DFT results

* CaScSe2 in P4/mmm: r²SCAN enthalpy of formation -1.99 eV/atom
* ordered Ba0.5Ca0.5AuP in P-3m1: M05 calculated lowest direct bandgap 1.071 eV
* CdPdNiIn in F-43m: HSE enthalpy of formation -0.36 eV/atom
* Ge2BiSbS5 in Cm: r²SCAN avg. 1NN shell distance (S site) 2.819 Å
* ordered In0.5Ga0.5S0.5Se0.5 in R3m: vdW-DF3-opt1 min. optical phonon freq. at Γ (imag. as negative) 52.19 cm-1
* ordered In0.5Sc0.5N in I-42d, keeping the InGaN2 lattice: GGA-PBEsol calculated lowest direct bandgap 2.707 eV
* dicalcium cuprate (Ca2CuO3) in Immm, under biaxial strain of +1% in the (100) plane: r²SCAN d_max from Ca to its first coordination shell 2.506 Å, perpendicular strain ε⊥ along the (100) normal -0.440 %
* ordered Ta2.5Nb0.5Rh in P-4m2: r2SCAN-L enthalpy of formation -0.30 eV/atom
* Ga4TeS3 in P3m1: r2SCAN+D3(BJ) min. optical phonon freq. at Γ (imag. as negative) 20.59 cm-1
* ScKTe2 in P-3m1: vdW-DF2 elastic stiffness c13 13.13 GPa, elastic stiffness c33 53.74 GPa, elastic stiffness c44 15.42 GPa, Poisson's ratio (Voigt–Reuss–Hill average) 0.243, longitudinal wave speed cL in a polycrystal 3.600 km s⁻¹, polycrystalline transverse sound velocity 2.097 km s⁻¹
* Hf2PdN in R3m: r²SCAN phonon resistivity ρph perpendicular to c at room temperature 47.66 μΩ-cm, phonon-limited electrical resistivity ρc at room temperature 224.6 μΩ-cm, total EPC strength λ 0.729, electronic mean free path at room temperature 2.732 nm
* Zr2N in I41/amd: GGA-PBEsol min. optical phonon freq. at Γ (imag. as negative) 162.8 cm-1